## aminated monoclinic HfO$_2$(001) with 3.8 × 10¹⁴ cm⁻² bridging NH$_2$ and 3.8 × 10¹⁴ cm⁻² bridging OH, surface Hf atom (bonded to 5 O and N, and to F of the adsorbate; 1.3 Å below the adsorbate-free surface's top heavy atom) beside reacted F2 (split into F (on N) and F (on Hf)), adsorbed at an areal density of 0.95/nm²
r²SCAN ΔSCF on r²SCAN+rVV10 geometries results
remark: its lab check passed, but had no case like this; the surface is metastable, as it has a lower form; other products may be lower; less sure for a transition metal in a compound
Hf 4f7/2 core-level shift with respect to the substrate line: 0.09 eV
Hf 4f7/2 initial-state shift vs. the substrate line: -0.13 eV
Hf 4f7/2 final-state shift vs. the substrate line: 0.22 eV